compound  symmetry  method  volume [Å^3/atom]
Sc₂SiSe  R3̄m, no. 166  PBEsol  20
Cs₂HAuI₆  I4/mmm, no. 139  HSE06  43